ordered PtGe0.5Si0.5 (Pmn2_1, No. 31), (100) surface plane, slab thickness = 5.5 Å; WC (remark: doubtful: it includes the strain energy of another functional's geometry); surface energy per unit area 1.58 J/m^2
ZnGeN2 (P3m1, No. 156), (11-20) surface plane, slab thickness = 9.6 Å; PET-MAD-S 1.6 (machine-learned potential); surface energy per unit area 1.29 J/m^2
alpha-cristobalite SiO2, (100) surface plane, slab thickness = 5.0 Å; revTPSS (remark: doubtful: it includes the strain energy of another functional's geometry); surface energy per unit area 0.65 J/m^2; vs observed: SiO2 (phase not stated): mean surface energy 0.3 J/m²
RuNiSi (P-62m, No. 189), (10-10) surface plane, slab thickness = 5.8 Å; r²SCAN; surface energy per unit area 2.25 J/m^2